DFT results

r2SCAN+rVV10 predicts that an inhibitor layer of trimethoxy(propyl)silane (bound by Si(nPr)(OMe)3 → SiC5H13O2* + CH3O*) on clean C54-TiSi2(001) surface (0.6 molecules per nm² in a 1.57 nm² surface cell) (remark: sensitive to the site; the slab has a lower form) has a mean length of the Si-Si bonds to the surface of 2.28 Å, a mean surface-adsorbate O-Ti bond length of 2.26 angstrom, an average Bader partial charge of the largest surface-bound fragment of a molecule of -0.67 e and a change in the cell's dipole moment from the uninhibited surface (positive if its positive end points outward) of 0.81 e Å.